Calculated properties

crystal	system	method	remark	result
bare Pnma-NiSi(010) (shortest cell edge along b)	C atom (bonded to 3 H and Al, and to Ni of the surface; C-Al 2.14 Å, C-surface Ni 2.15 Å) of intact adsorbed AlMe3, adsorbed at a surface density of 0.89 × 10¹⁴ per cm²	r²SCAN+rVV10	the thin slab distorts; the surface is metastable, as it has a lower form; at best metastable, as a reacted form is lower	distance from C to its nearest bonded H neighbour 1.09 Å; maximum bond distance r_max(C–H) 1.11 Å; height above the topmost non-hydrogen atom of the adsorbate-free surface 2.3 Å
Mo(NMe2)4 adsorbed on β-Si3N4(0001) with 6.0 NH2 and 6.0 NH per nm²	non-dissociative adsorption, θ = 0.67 nm⁻²	HSE06-D3//r²SCAN+rVV10	not checked against measurements	binding energy to the surface (negative if bound) -0.71 eV
substitutional Ge on an Zn site with added H near the amorphous Al2O3/amorphous InGaZn4O7 interface	at a depth of 2.3 Å in amorphous InGaZn4O7 from interface 1	HISS	one site in one model; a metastable level in HSE06; includes a wider rearrangement of the stack; the same calculation in HSE06 missed its lab check	(+2/+1) charge transition level above the VBM of amorphous InGaZn4O7 1.81 eV
zinc-blende BP	tin replacing boron, defect charge of +1	DFT (PBEsol)	from a small supercell, whose images affect the defect strongly	separation between the tin atom and each of its 4 nearest phosphorus atoms 2.32 Å; Sn–P stretching force constant for the 4 nearest P neighbors 15.4 eV/Å²